DFT results

β-Ga2O3 [#12], Ga vacancy, at the Ga site with 4 O neighbors (average distance 1.84 Å), spin moment 2 μB in the -1 charge state and 1 μB in the -2 charge state, with the -2 charge state in a metastable structure | HISS (remark: one charge is never the lowest (negative U); such values missed their lab check) | vertical luminescence energy for conduction-band electron capture, initial defect charge -1: 1.06 eV | vertical defect-to-conduction-band transition energy, initial charge -2: 3.91 eV
a-GaZnO (Ga:Zn = 5:1), Ga atom (neighbours O at 1.84, 1.88 and 1.89 Å; H at 1.86 Å; nearest metal Ga at 2.67 Å; 1.53 Å from the defect) at an O vacancy holding one H (charge 0; as H on metal; the missing O was bonded to 3 Ga; nearest metals Ga at 1.5 Å, Ga at 1.8 Å, Ga at 2.1 Å, Ga at 3.2 Å and Ga at 3.7 Å) | HSE06 on r2SCAN geometries (remark: not checked against measurements; a learned potential made the glass; this method's Ga and In couplings were 30 to 70% too small in two measured radicals; the isotropic part lacks core polarization; this form is never the stable one in HSE06) | ⁶⁹Ga isotropic hyperfine coupling constant: 687 MHz | principal value of A(⁶⁹Ga) with the smallest magnitude: 643 MHz | ⁶⁹Ga hyperfine principal value (intermediate in magnitude): 650 MHz | ⁶⁹Ga hyperfine principal value (largest in magnitude): 769 MHz
oxygen vacancy in amorphous In–Ga–Zn–O (In:Ga:Zn = 1:3:2), O–(2 In, 2 Zn) sites, mean value | r²SCAN (remark: a learned potential made the glass; not checked against measurements) | ΔE_site relative to the average oxygen site (charge +2): -0.39 eV
reduced-density amorphous InGaZnO4 (ρ = 5.53 g cm⁻³), Zn atom (bonded to 4 O; 3.25 Å from the defect) at an O vacancy holding two H (charge 0; as two H on metals; the missing O was bonded to 3 In and 1 Ga; nearest metals Ga at 1.9 Å, In at 2.3 Å, In at 2.4 Å, In at 2.8 Å and In at 3.6 Å) | LAK on r2SCAN geometries (remark: such values missed their lab check; a learned potential made the glass; includes a lasting rearrangement of the glass) | C_Q(⁶⁷Zn): 23.5 MHz
a-InZnO (In:Zn = 1:2), Zn atom (bonded to 4 O; 3.98 Å from the defect) at an O vacancy (charge 0; the missing O was bonded to 1 In and 3 Zn; nearest metals In at 1.9 Å, Zn at 2.0 Å, Zn at 2.5 Å, Zn at 2.6 Å and Zn at 3.3 Å) | HSE06 on r2SCAN geometries (remark: such values missed their lab check; a learned potential made the glass; the structure isn't a minimum in HSE06; includes a lasting rearrangement of the glass) | C_Q(⁶⁷Zn): 23.0 MHz
wurtzite GaN with Lu on 8.33% of the cation sites, (0001) film at +1% biaxial strain, one quasi-random Ga44Lu4N48 cell | LDA (remark: not checked against measurements) | static dielectric constant in the c-plane, strain-clamped: 10.29 | c-axis static dielectric constant, strain-clamped: 11.56
a free-standing (001) film of 5 cation layers cut from α-PbO2-type (Pbcn) SnO2, indexed on a 4.7 × 5.7 × 5.2 Å cell, bare | r2SCAN+rVV10 (remark: not checked against measurements) | effective coordination number (ECoN) of cation layer 1, counted from the surface (average of the two surfaces): 4.8 | effective coordination number (ECoN) of cation layer 2, counted from the surface (average of the two surfaces): 6.0 | effective coordination number (ECoN) of cation layer 3, counted from the surface (average of the two surfaces): 6.0
amorphous phase of In-Ga-Zn-O with 1:3:6 cation stoichiometry, In atom (neighbours O at 2.12, 2.13, 2.18, 2.24, 2.25 and 2.33 Å; nearest metal Zn at 2.94 Å; 4.27 Å from the defect) at an O vacancy (charge +1; the missing O was bonded to 1 Ga and 3 Zn; nearest metals Ga at 1.7 Å, Zn at 2.1 Å, Zn at 2.4 Å, Zn at 2.7 Å and Zn at 3.3 Å) | LAK on r2SCAN geometries (remark: not checked against measurements; a learned potential made the glass; the isotropic part lacks core polarization; this form is never the stable one in HSE06) | Fermi contact term for ¹¹⁵In: 93.0 MHz | ¹¹⁵In A-tensor principal value (smallest by absolute value): 90.0 MHz | principal ¹¹⁵In hyperfine coupling constant of intermediate magnitude: 91.0 MHz | largest-magnitude eigenvalue of the In-115 hyperfine matrix: 98.0 MHz
gas-phase reaction Y(NEt2)3 → YH(NEt2)2 + EtN=CHMe | r2SCAN-D4//PBE0-D3(BJ) (remark: not checked against measurements; the saddle lies below the separated products) | ΔH‡_298K for a single step: 90.9 kJ mol⁻¹
Pca2_1 ZrO2:(Gd,Ti) with 12.5% Gd and 6.25% Ti on the cation sublattice and 3.12% charge-compensating V_O on the O sublattice, at zero stress, single quasirandom Zr26Gd4Ti2O62 supercell without domain walls, tensor axes: 1 long axis, 3 along P (P = 0 in fluorite) | r2SCAN+rVV10 (remark: not checked against measurements; the polar phase is strongly distorted) | elastic stiffness constant C44: 71 GPa | elastic stiffness constant C55: 64 GPa | elastic stiffness constant C66: 81 GPa
In-Ta co-doped m-ZrO2 (P21/c), 3.12 cat% In and 3.12 cat% Ta, stress-free, Zr30InTaO64 SQS supercell, one configuration | LDA | orientationally averaged static dielectric constant, clamped cell: 19.7 | smallest eigenvalue of the static εr tensor at zero strain change: 16.0 | second-largest principal static permittivity at constant strain: 20.5 | ε_max^S (static, largest principal value): 22.4
entrance-channel complex of the gas-phase ZnCl2 + CH3 → ZnCl + CH3Cl abstraction, multiplicity: doublet | PBE0-D3(BJ)//ωB97X-D3(BJ) (remark: not checked against measurements) | enthalpy relative to the separated reactants at 298 K: -30.0 kJ mol⁻¹
the reaction ring-C5* → CCCCC* on Rh(111), ring-C5: a ring of bare carbon atoms | r2SCAN+rVV10//rev-vdW-DF2 (remark: not checked against measurements; the slab's lower magnetic state isn't used) | reaction energy relative to isolated adsorbed species, without coadsorbate interactions: -1.76 eV
Si adatom on free-standing monolayer 2H-MoSe2 | rev-vdW-DF2 (remark: the same atoms are lower as another defect; not checked against measurements) | binding energy of the free neutral atom to the sheet (positive if bound): 1.34 eV
intermediate in the aqueous oxidation of the Si-Ge bond of SiH(GeH3)(OH)-GeH3 (a cluster model of SiGe) by HO2⁻, 3 further explicit waters, etchant at 1 mol/L, multistep oxidation; at this point: adduct | ωB97M-V/SMD//B3LYP-D4 | Si-Ge WBO (bond to leaving group): 0.69 | intrinsic atomic orbital (IAO) charge on the Si center: 1.00 e | IAO atomic charge on the departing Ge atom: -0.02 e
single gas-phase pair of neutral Co and Re atoms, lowest state identified, spin-unrestricted SCF | scalar-relativistic r2SCAN | number of unpaired electrons (nα − nβ) at r = 1.3 Å: 2 | number of unpaired electrons (nα − nβ) at r = 1.4 Å: 2 | number of unpaired electrons (nα − nβ) at r = 1.5 Å: 4 | number of unpaired electrons (nα − nβ) at r = 1.6 Å: 4 | number of unpaired electrons (nα − nβ) at r = 1.8 Å: 4 | number of unpaired electrons (nα − nβ) at r = 2 Å: 6